DFT results

crystal	space group	theory	mean distance from S to its 6 nearest neighbours [Å]	mean distance from Se to its 6 nearest neighbours [Å]
Na2In2SeS3	Cm	PBEsol	2.771	2.838
La4O4SeS	C2/m	PBEsol	3.049	3.066